First-principles data

[DFT (r2SCAN)] amorphous Si59Zr24Ge17 oxide (remark: a learned potential made the glass): εs = 6.41
[r²SCAN+rVV10] amorphous In53Ga20Zn18Sn9 oxide (remark: a learned potential made the glass): density ρ = 6.404 g/cm^3, tensile modulus = 105 GPa, avg. CN of cations = 5.21, mean bond distance = 2.079 Å, ΔEf = -1.80 eV atom⁻¹
[r²SCAN+rVV10] melt-quenched amorphous Ti-Al-O (cation ratio Ti:Al = 56:44) (remark: a learned potential made the glass): density ρ = 3.622 g/cm^3, tensile modulus = 142 GPa, avg. CN of cations = 5.19, mean bond distance = 1.895 Å, ΔEf = -3.26 eV atom⁻¹
[r²SCAN+rVV10] amorphous Al50Hf50 oxynitride with 35% N (remark: a learned potential made the glass): density ρ = 7.094 g/cm^3, tensile modulus = 169 GPa, avg. CN of cations = 5.14, mean bond distance = 2.009 Å, ΔEf = -2.74 eV atom⁻¹
[r²SCAN+rVV10] melt-quenched amorphous In-Zn-Sn-Mg-O (cation ratio In:Zn:Sn:Mg = 52:25:13:10) (remark: a learned potential made the glass): density ρ = 6.327 g/cm^3, tensile modulus = 114 GPa, avg. CN of cations = 5.25, mean bond distance = 2.102 Å, ΔEf = -1.82 eV atom⁻¹
[r²SCAN+rVV10] melt-quenched amorphous Hf-Zr-Si-Ba-O (cation ratio Hf:Zr:Si:Ba = 35:32:17:16) (remark: a learned potential made the glass): density ρ = 6.072 g/cm^3, tensile modulus = 89.8 GPa, avg. CN of cations = 6.09, mean bond distance = 2.210 Å, ΔEf = -3.52 eV atom⁻¹
[r²SCAN+rVV10] amorphous In60Al24Ge16 oxide (remark: a learned potential made the glass): density ρ = 5.689 g/cm^3, tensile modulus = 107 GPa, avg. CN of cations = 5.18, mean bond distance = 2.030 Å, ΔEf = -2.10 eV atom⁻¹
[r²SCAN+D3] melt-quenched amorphous arsenic-antimony-tellurium-selenium (19 at.% As, 23 at.% Sb, 23.8 at.% Te and 34.2 at.% Se) (remark: a learned potential made the glass): formation energy E_f = -0.0377 eV atom⁻¹
[r²SCAN with HSE06's shift] melt-quenched amorphous Ti-Nb-W-O (cation ratio Ti:Nb:W = 64:30:6) (remark: a learned potential made the glass): calculated band gap energy by the Tauc method = 4.05 eV, n at 633 nm = 2.324
[r²SCAN+rVV10] melt-quenched amorphous Hf-Y-Lu-Al-O (cation ratio Hf:Y:Lu:Al = 52:29:10:9) (remark: a learned potential made the glass): density ρ = 7.916 g/cm^3, tensile modulus = 143 GPa, avg. CN of cations = 6.29, mean bond distance = 2.164 Å, ΔEf = -3.74 eV atom⁻¹
[r²SCAN with HSE06's shift] melt-quenched amorphous germanium-antimony-tellurium (15 at.% Ge, 30 at.% Sb and 55 at.% Te) (remark: a learned potential made the glass; this method failed a lab check: Tauc gap, between like materials): calculated band gap energy by the Tauc method = 0.486 eV
[r²SCAN+rVV10] amorphous Si93Sr7 oxynitride with 67% N (remark: a learned potential made the glass): density ρ = 3.065 g/cm^3, tensile modulus = 184 GPa, avg. CN of cations = 4.27, mean bond distance = 1.842 Å, ΔEf = -1.65 eV atom⁻¹
[r²SCAN with HSE06's shift] amorphous Si17Te83 (remark: a learned potential made the glass): n at 1550 nm = 3.930
[r²SCAN with HSE06's shift] melt-quenched amorphous Si0.785C0.215:H (7 at.% H, mass density 2.501 g cm⁻³) (remark: a learned potential made the glass; this method failed a lab check: refractive index): n at 633 nm = 3.863
[DFT (r2SCAN)] amorphous iron-silicon-boron (79 at.% Fe, 7 at.% Si and 14 at.% B) (remark: a learned potential made the glass): density ρ = 7.198 g/cm^3, CN_avg = 12.3, mean bond distance = 2.510 Å, ΔEf = 0.00429 eV atom⁻¹
[DFT (r2SCAN)] melt-quenched amorphous arsenic-selenium-sulfur (23 at.% As, 8 at.% Se and 69 at.% S) (remark: a learned potential made the glass): εs = 6.42
[r²SCAN with HSE06's shift] melt-quenched amorphous germanium-arsenic-tellurium (27 at.% Ge, 36 at.% As and 37 at.% Te) (remark: a learned potential made the glass): n at 1550 nm = 4.353
[r²SCAN+rVV10] melt-quenched amorphous Si32Al3.5B3.1O36.9N24.6 (remark: a learned potential made the glass): density ρ = 2.606 g/cm^3, tensile modulus = 137 GPa, avg. CN of cations = 3.91, mean bond distance = 1.674 Å, ΔEf = -2.08 eV atom⁻¹
[a learned potential] melt-quenched amorphous Si24.1Ta9.4O56.6N10: density ρ = 3.810 g/cm^3, atomic density (N) = 67.18 atoms/nm³, cation coordination number (average) = 4.297
[DFT (r2SCAN)] melt-quenched amorphous Ti-Al-Hf-O (cation ratio Ti:Al:Hf = 37:36:27) (remark: a learned potential made the glass): εs = 18.3
[r²SCAN with HSE06's shift] melt-quenched amorphous In-Ga-Sn-Zn-O (cation ratio In:Ga:Sn:Zn = 37:29:19:15) (remark: a learned potential made the glass): n at 633 nm = 2.040
[DFT (r2SCAN)] amorphous Ni67W27Mo6 (remark: a learned potential made the glass): density ρ = 12.78 g/cm^3, CN_avg = 12.2, mean bond distance = 2.586 Å, ΔEf = 0.136 eV atom⁻¹
[r²SCAN+rVV10] melt-quenched amorphous germanium-tellurium-selenium (35 at.% Ge, 49 at.% Te and 16 at.% Se) (remark: a learned potential made the glass): density ρ = 5.136 g/cm^3, tensile modulus = 21.4 GPa, CN_avg = 2.71, mean bond distance = 2.594 Å, ΔEf = -0.00257 eV atom⁻¹
[r²SCAN+rVV10] amorphous Si58H42 at 2.048 g/cm³ (remark: a learned potential made the glass): tensile modulus = 70.7 GPa, CN_avg = 4.01, mean bond distance = 2.321 Å, ΔEf = 0.198 eV atom⁻¹, hydrostatic pressure P = 4.7 GPa